Formula & Case & Functional & Shortest Si-Al distance [Å] & Expansion normal to the boundary, relative to the clean one [Å] \\
\hline
Si at the Σ19 (331)[1-10] symmetric tilt grain boundary in fcc Al & substituting for Al, 2.88 solute atoms per nm² & r2SCAN & 2.51 & -0.11 \\